formula & case & method & remark & result \\
\hline
gaseous Rh(MeCp)(C2H4)⁺ & doublet, cation of: (ethylene)(methylcyclopentadienyl)rhodium & ωB97X-D3(BJ) & - & zero-point energy 4.548 eV \\
gaseous BBr3(py)⁻ & doublet, anion of: tribromo(pyridine)boron & ωB97X-D3(BJ) & - & zero-point energy 2.591 eV \\
gaseous AgCl(C2H4)⁺ & doublet, cation of: chloro(ethylene)silver & ωB97X-D3(BJ) & - & zero-point energy 1.478 eV; lowest harmonic wavenumber 50 cm-1; highest harmonic wavenumber 3257 cm-1 \\
gaseous [CuH]2 & name: copper monohydride dimer & ωB97X-D3(BJ) & - & zero-point energy 0.351 eV \\
gaseous Nb(NMe2)2 & name: bis(dimethylamido)niobium & ωB97X-D3(BJ) & - & zero-point energy 4.440 eV \\
gaseous Ti(OH)3⁻ & singlet, anion of: trihydroxotitanium & ωB97X-D3(BJ) & - & zero-point energy 0.945 eV; lowest harmonic wavenumber 87 cm-1; highest harmonic wavenumber 3828 cm-1 \\
gaseous MoO2Cl2(NMe3) & name: dichlorodioxo(trimethylamine)molybdenum & ωB97X-D3(BJ) & - & zero-point energy 3.674 eV \\
gaseous SnMe2(vinyl)⁻ & singlet, anion of: dimethyl(vinyl)tin & ωB97X-D3(BJ) & - & zero-point energy 3.017 eV \\
gaseous SFCl & name: chlorofluorosulfur & ωB97X-D3(BJ) & - & zero-point energy 0.104 eV \\
gaseous Pd(OAc)⁺ & singlet, cation of: (acetato)palladium & ωB97X-D3(BJ) & - & zero-point energy 1.383 eV; lowest harmonic wavenumber 37 cm-1; highest harmonic wavenumber 3192 cm-1 \\
gaseous Zr(SMe)4⁺ & doublet, cation of: tetrakis(methanethiolato)zirconium & ωB97X-D3(BJ) & - & zero-point energy 4.288 eV \\
gaseous ZrCl(OEt)⁻ & doublet, anion of: chloro(ethoxo)zirconium & ωB97X-D3(BJ) & - & zero-point energy 1.920 eV \\
gaseous Se(iPr)Cl & name: chloro(isopropyl)selenium & ωB97X-D3(BJ) & - & zero-point energy 2.618 eV \\
gaseous ZrH2Cl & name: chlorodihydridozirconium & ωB97X-D3(BJ) & a structure keeps a stray imaginary mode & zero-point energy 0.289 eV \\
gaseous P(CF3)⁺ & doublet, rearranged, cation of: (trifluoromethyl)phosphorus & ωB97X-D3(BJ) & - & zero-point energy 0.387 eV; lowest harmonic wavenumber 135 cm-1; highest harmonic wavenumber 1496 cm-1 \\
gaseous NClBr2 & name: dibromochloroamine & ωB97X-D3(BJ) & - & zero-point energy 0.162 eV \\
gaseous Sn(OEt)⁺ & singlet, cation of: ethoxotin & ωB97X-D3(BJ) & - & zero-point energy 1.912 eV \\
gaseous Si(NH2)(NMe2)⁺ & doublet, cation of: amido(dimethylamido)silicon & ωB97X-D3(BJ) & - & zero-point energy 2.996 eV \\
gaseous CHFBrI & name: bromofluoroiodomethane & ωB97X-D3(BJ) & - & zero-point energy 0.552 eV; lowest harmonic wavenumber 146 cm-1; highest harmonic wavenumber 3183 cm-1 \\
gaseous ZrOF2 & name: difluorooxozirconium & ωB97X-D3(BJ) & - & zero-point energy 0.171 eV \\
gaseous NiO(OH)⁻ & triplet, anion of: hydroxooxonickel & ωB97X-D3(BJ) & - & zero-point energy 0.389 eV \\
gaseous IrFCl⁻ & triplet, anion of: chlorofluoroiridium & ωB97X-D3(BJ) & - & zero-point energy 0.070 eV \\
gaseous SiF2(OtBu)⁺ & singlet, cation of: (tert-butoxo)difluorosilicon & ωB97X-D3(BJ) & - & zero-point energy 3.640 eV \\
gaseous InH(NMe3) & name: hydrido(trimethylamine)indium & ωB97X-D3(BJ) & - & zero-point energy 3.463 eV \\
gaseous GeMeCl3⁺ & doublet, cation of: trichloro(methyl)germane & ωB97X-D3(BJ) & - & zero-point energy 1.067 eV; lowest harmonic wavenumber 114 cm-1; highest harmonic wavenumber 3250 cm-1 \\
gaseous ICl3⁺ & doublet, rearranged, cation of: iodine trichloride & ωB97X-D3(BJ) & - & zero-point energy 0.082 eV \\
gaseous AlH(iBu)⁺ & singlet, cation of: hydrido(isobutyl)aluminium & ωB97X-D3(BJ) & - & zero-point energy 3.491 eV \\
gaseous SnCl3(O2CH)⁻ & doublet, anion of: trichloro(formato)tin & ωB97X-D3(BJ) & - & zero-point energy 0.719 eV; lowest harmonic wavenumber 57 cm-1; highest harmonic wavenumber 3006 cm-1 \\
gaseous ZrCl(NMe2)2 & name: chlorobis(dimethylamido)zirconium & ωB97X-D3(BJ) & - & zero-point energy 4.488 eV \\
gaseous CCl2I2⁺ & doublet, rearranged, cation of: dichlorodiiodomethane & ωB97X-D3(BJ) & - & zero-point energy 0.222 eV; lowest harmonic wavenumber 140 cm-1; highest harmonic wavenumber 893 cm-1 \\
gaseous HfH2Cl2⁺ & doublet, rearranged, cation of: dichlorodihydridohafnium & ωB97X-D3(BJ) & - & zero-point energy 0.466 eV; lowest harmonic wavenumber 87 cm-1; highest harmonic wavenumber 4086 cm-1 \\
gaseous ZrCl4(PH3) & name: tetrachloro(phosphine)zirconium & ωB97X-D3(BJ) & - & zero-point energy 0.887 eV \\